First-principles data

CH₃NH₂ adsorbate on Cu(111) by optB88-vdW//rev-vdW-DF2 (remark: the same calculation in rev-vdW-DF2 missed its lab check) => chemisorption or physisorption energy (negative if bound) -0.86 eV, formation energy taking CH₄(g), NH₃(g) and H₂(g) as reference states 0.17 eV
HF adsorbed on the (0001) face of β-Si₃N₄ carrying 6.0 × 10¹⁴ cm⁻² OH and 6.0 × 10¹⁴ cm⁻² NH, molecular adsorption, coverage 0.67 nm⁻² by CCSD(T)-corrected RPA+rSE//r²SCAN+rVV10 (remark: not checked against measurements; the surface is metastable, as it has a lower form) => E_slab+ads − E_slab − E_ads,free -0.46 eV